First-principles data

According to DFT (r2SCAN), LuZrCdTl5 [P4/mmm] has a density of 11.94 g/cm³, an energy above competing phases of 40 meV/atom, a cohesive energy of 2.79 eV/atom and a states at Fermi level of 0.39 per eV per atom.

According to DFT (r2SCAN), RbBa2Zr2N4F [I4/mmm] has a volume of 19.6 Å³/atom.

According to DFT-PBEsol, LuHfInN [P63mc] has a density of 11.44 g/cm³ and a states at Fermi level of 0.22 per eV per atom.

At the r2SCAN+rVV10 level, Na3SnBi2 [Pmma] shows a formation energy of -0.33 eV/atom.

According to hybrid DFT (HSE06), vacancy-ordered double perovskite Cs2TeCl6 has a density-of-states mass of the electrons in HSE06 of 2.05 mₑ, a complexity factor of the electrons in HSE06 of 3.8, an electron mass in HSE06, in the lightest direction of 0.84 mₑ, an electron mass in HSE06, in the heaviest direction of 0.84 mₑ, a least vertical distance from the electrons' band to the next, near its edge, in HSE06 of 0.64 eV and an assured complexity factor of the electrons in HSE06 of 2.

At the r2SCAN+rVV10 level, SnSe2 [P42/nmc] shows a density of 5.22 g/cm³, an energy above competing phases of 67 meV/atom and a cohesive energy of 3.33 eV/atom. As measured, SnSe2 (P-3m1) has a cohesive energy of 3.03 eV per atom (heats of formation). As measured, SnSe2 (trigonal, P-3m1) has a density of 6.01 g/cm³.

At the r2SCAN+U level, Pb2MnTiO6 [I4mm] shows a bulk modulus of 102 GPa.

At the r2SCAN+rVV10 level, NaSrHgBi [F-43m] shows a shear modulus of 17 GPa and a Young's modulus of 44 GPa.

At the G0W0 from r2SCAN level, Si3BC3P [R3m] shows a computed least direct gap by G0W0 with spin-orbit coupling of 3.36 eV and a computed excess of the least direct gap over the band gap by G0W0 with spin-orbit coupling of 1.43 eV.

According to hybrid DFT (HSE06), ZnAlGe5P3 [Imm2] has a computed band gap of 0.39 eV.

According to hybrid DFT (HSE06), thortveitite-type Sc2Ge2O7 [C2/m] has a computed band gap of 6.34 eV.

According to HSE06+D3, RuSi [F-43m] has a static dielectric constant of 46.2.